[DFT-r2SCAN] Cu3AsSe3S(22-3) surface (space group Cm, no. 8): surface energy per unit area = 0.3 J m-2
[DFT-r2SCAN] Y2Ni3Si5(010) surface (space group Ibam, no. 72), spin polarisation off: surface energy per unit area = 1.5 J m-2
[DFT-r2SCAN] Na2SrCl4(011) surface (space group Cmcm, no. 63): surface energy per unit area = 0.2 J m-2
[r2SCAN+rVV10] SrBiO2I(010) surface (space group Cmcm, no. 63): surface energy per unit area = 0.4 J m-2